Pivalic acid adsorbed on a-HfO2 (6.7 OH/nm²) (1.19 nm² cell) was studied in transition-state theory on HSE06-D3(BJ)//r2SCAN+rVV10 (remark: not checked against measurements; one patch of a glass that a learned potential made), where its Arrhenius parameter E_a of molecular desorption at 250 °C equals 1.55 eV, its base-10 logarithm of the rate constant for desorption of the intact molecule in s⁻¹ at 150 °C equals -0.4, its base-10 logarithm of the rate constant for desorption of the intact molecule in s⁻¹ at 250 °C equals 3.2, its base-10 logarithm of the rate constant for desorption of the intact molecule in s⁻¹ at 350 °C equals 5.6 and its base-10 logarithm of the rate constant for desorption of the intact molecule in s⁻¹ at 450 °C equals 7.3.
HfCl4 adsorbed on a full inhibitor layer of aniline (bound by aniline + OH* → C6H6N* + H2O; 3.6 per nm²) on w-CoO(0001) with a bridging OH density of 5.7 × 10¹⁴ cm⁻² (Co native oxide model) (1.40 nm² cell) was studied in transition-state theory on HSE06-D3(BJ)//r2SCAN+rVV10 (remark: not checked against measurements; with estimated vibrations), where its Arrhenius parameter E_a of molecular desorption at 250 °C equals 2.62 eV, its base-10 logarithm of the rate constant for desorption of the intact molecule in s⁻¹ at 150 °C equals -13.3, its base-10 logarithm of the rate constant for desorption of the intact molecule in s⁻¹ at 250 °C equals -7.3 and its base-10 logarithm of the rate constant for desorption of the intact molecule in s⁻¹ at 350 °C equals -3.3.
Within transition-state theory on ωB97M-V//r2SCAN+rVV10, butylphosphonic acid adsorbed on AlN(0001), with NH2 on three in four of the top Al atoms and NH3 on the rest (1.00 nm² cell) (remark: not checked against measurements; the polar slab has an unscreened field) is found to have an Arrhenius parameter E_a of molecular desorption at 250 °C of 0.95 eV, a base-10 logarithm of the rate constant for desorption of the intact molecule in s⁻¹ at 150 °C of 8.7, a base-10 logarithm of the rate constant for desorption of the intact molecule in s⁻¹ at 250 °C of 10.9 and a base-10 logarithm of the rate constant for desorption of the intact molecule in s⁻¹ at 350 °C of 12.4.
(1-ethyl-1,4-cyclohexadiene)(ethylbenzene)ruthenium adsorbed on a full inhibitor layer of 3-hexyne (bound by hexyne → C6H9* + ½ H2; 3.2 per nm²) on bare Ru(0001) (1.57 nm² cell) was studied in transition-state theory on optB88-vdW//r2SCAN+rVV10 (remark: not checked against measurements; with estimated vibrations), where its Arrhenius parameter E_a of molecular desorption at 250 °C equals 0.85 eV, its base-10 logarithm of the rate constant for desorption of the intact molecule in s⁻¹ at 150 °C equals 8.9, its base-10 logarithm of the rate constant for desorption of the intact molecule in s⁻¹ at 250 °C equals 10.9 and its base-10 logarithm of the rate constant for desorption of the intact molecule in s⁻¹ at 350 °C equals 12.2.
Mo(CO)6 adsorbed on a full inhibitor layer of 1,2,4-triazole (bound by triazole + NH2* → C2H2N3* + NH3; 3.4 per nm²) on a-Si3N4 slab terminated by NH2 (4.3 nm⁻²) and NH (4.3 nm⁻²) (1.16 nm² cell) was studied in transition-state theory on ωB97M-V//r2SCAN+rVV10 (remark: not checked against measurements; one patch of a glass that a learned potential made; the slab has a lower form; with estimated vibrations), where its Arrhenius parameter E_a of molecular desorption at 250 °C equals 0.64 eV, its base-10 logarithm of the rate constant for desorption of the intact molecule in s⁻¹ at 150 °C equals 8.8, its base-10 logarithm of the rate constant for desorption of the intact molecule in s⁻¹ at 250 °C equals 10.3 and its base-10 logarithm of the rate constant for desorption of the intact molecule in s⁻¹ at 350 °C equals 11.3.
MoOCl4 adsorbed on a full inhibitor layer of bis(dimethylamino)dimethylsilane (bound by SiMe2(NMe2)2 → SiC4H12N* + C2H6N*; 1.3 per nm²), less one molecule per cell, on clean W(110) surface (1.48 nm² cell) was studied in transition-state theory on optB88-vdW//r2SCAN+rVV10 (remark: not checked against measurements; its electronic state is in doubt; with estimated vibrations), where its Arrhenius parameter E_a of molecular desorption at 400 °C equals 5.20 eV, its base-10 logarithm of the rate constant for desorption of the intact molecule in s⁻¹ at 250 °C equals -32.1, its base-10 logarithm of the rate constant for desorption of the intact molecule in s⁻¹ at 400 °C equals -20.9 and its base-10 logarithm of the rate constant for desorption of the intact molecule in s⁻¹ at 550 °C equals -13.9.
Tetrakis(dimethylamido)zirconium adsorbed on methyl-functionalized amorphous SiO2 (model of SiOCH) with 2.8 Si-CH3/nm² and 1.4 OH/nm² (1.45 nm² cell) was studied in transition-state theory on r2SCAN+rVV10 (remark: not checked against measurements; one patch of a glass that a learned potential made; the slab may have a lower form), where its Arrhenius parameter E_a of molecular desorption at 250 °C equals 1.11 eV, its log10 of the prefactor of molecular desorption in s⁻¹ at 250 °C equals 22.3, its base-10 logarithm of the rate constant for desorption of the intact molecule in s⁻¹ at 150 °C equals 9.0 and its base-10 logarithm of the rate constant for desorption of the intact molecule in s⁻¹ at 250 °C equals 11.6.
Mo(CO)6 adsorbed on amorphous TiO2 with 4.1 OH per nm² (1.46 nm² cell) was studied in transition-state theory on optB88-vdW//r2SCAN+rVV10 (remark: not checked against measurements; one patch of a glass that a learned potential made), where its Arrhenius parameter E_a of molecular desorption at 250 °C equals 0.73 eV, its base-10 logarithm of the rate constant for desorption of the intact molecule in s⁻¹ at 150 °C equals 8.2, its base-10 logarithm of the rate constant for desorption of the intact molecule in s⁻¹ at 250 °C equals 9.9, its base-10 logarithm of the rate constant for desorption of the intact molecule in s⁻¹ at 350 °C equals 11.0 and its base-10 logarithm of the rate constant for desorption of the intact molecule in s⁻¹ at 450 °C equals 11.7.